Simulation summary

Compound; Space group; System; Method; Remark; Result
SnMgO2; P2_1/m, no. 11; in the unit cell of SnCdO2; DFT-r2SCAN; -; orientationally averaged effective hole mass (harmonic average) 1.227 m₀
davemaoite (calcium metasilicate); Pm-3m, no. 221; under uniaxial strain of -4.5% in the [001] direction; PBEsol+D3; -; "orientationally averaged effective hole mass (harmonic average) 0.862 m₀; strain energy E_s 20.89 meV atom⁻¹; longitudinal stress in uniaxial tension (+) or compression (−) -17.12 GPa"
K2NiF4-type dicalcium silicate; I4/mmm, no. 139; -; rMS-RPBEl; -; orientationally averaged effective hole mass (harmonic average) 1.182 m₀
La2YBiO4Te2; Amm2, no. 38; -; DFT-r2SCAN; -; "orientationally averaged effective hole mass (harmonic average) 0.594 m₀; arithmetic mean of the Voigt and Reuss shear moduli 31.02 GPa; aggregate Young's modulus Y (VRH) 81.85 GPa; Poisson's ratio (Hill) 0.320; polycrystalline longitudinal elastic wave velocity v_l 4.071 km s⁻¹"
LiLa2TaO6; P2_1/c, no. 14; -; r2SCAN+D3(BJ)-ATM; doubtful; orientationally averaged effective hole mass (harmonic average) 1.536 m₀
orthorhombic tridymite (SiO2); C2221; -; HISS; doubtful; orientationally averaged effective hole mass (harmonic average) 2.072 m₀
CdPb4Te2Se3; Cm, no. 8; -; GLLB-SC; -; orientationally averaged effective hole mass (harmonic average) 0.399 m₀
Zn3STe2; P3m1, no. 156; -; PBEsol+D3; -; orientationally averaged effective hole mass (harmonic average) 0.247 m₀
Rb2NaNF6; Fm-3m, no. 225; in the unit cell of Cs2NaNF6; DFT (LDA); doubtful; orientationally averaged effective hole mass (harmonic average) 6.438 m₀
Rb2K2ZnBi2; R-3m, no. 166; -; N12; -; "orientationally averaged effective hole mass (harmonic average) 1.297 m₀; arithmetic mean of the Voigt and Reuss shear moduli 4.78 GPa; aggregate Young's modulus Y (VRH) 12.34 GPa; C11 17.84 GPa; C12 6.24 GPa"
Cu4Al2InBS8; C2, no. 5; -; SCAN; -; orientationally averaged effective hole mass (harmonic average) 0.923 m₀
C4H12Si; Pnma, no. 62; at a pressure of 4 GPa; rVV10; -; orientationally averaged effective hole mass (harmonic average) 1.472 m₀
LuGe3O6H3; R3m, no. 160; -; DFT-PBEsol; -; orientationally averaged effective hole mass (harmonic average) 2.607 m₀
Ag2HfBr5I; I4mm, no. 107; -; TASK; doubtful; orientationally averaged effective hole mass (harmonic average) 1.238 m₀
CH7N7O4; Pc; +2.4% biaxial strain in the (001) plane; r2SCAN+D3(BJ); doubtful; orientationally averaged effective hole mass (harmonic average) 4.862 m₀
YLuTa2N4O2; Fmm2; -; DFT-r2SCAN; -; "orientationally averaged effective hole mass (harmonic average) 0.358 m₀; median photon energy hν for optical transitions 5.054 eV"
NaAuCl4; P21/c; -; DFT-PBEsol; doubtful; orientationally averaged effective hole mass (harmonic average) 2.967 m₀
W2Mo2SSe7; P3m1, no. 156; under biaxial strain of +1.5% in the (0001) plane, other dimensions fixed; DFT-PBEsol; doubtful: the gap is so narrow that the bands may be inverted; orientationally averaged effective hole mass (harmonic average) 1.006 m₀
C3H3N7S3; P-1, no. 2; at a pressure of 1.5 GPa; r2SCAN+rVV10; doubtful; orientationally averaged effective hole mass (harmonic average) 3.989 m₀
Li7SbO6; R3, no. 146; -; rVV10; doubtful; orientationally averaged effective hole mass (harmonic average) 4.396 m₀
CsRbSn2O3; R-3m, no. 166; +1.2% shear deformation between [1-100] and [0001]; MS2; -; orientationally averaged effective hole mass (harmonic average) 0.255 m₀
HgAlInSe2Te2; C2, no. 5; -; DFT-PBEsol; -; orientationally averaged effective hole mass (harmonic average) 0.185 m₀
MgAgAlSe3; Cm, no. 8; -; rSCAN; -; orientationally averaged effective hole mass (harmonic average) 0.960 m₀
C27H22N2O; P-1, no. 2; at a pressure of 3 GPa; TASK; -; orientationally averaged effective hole mass (harmonic average) 1.986 m₀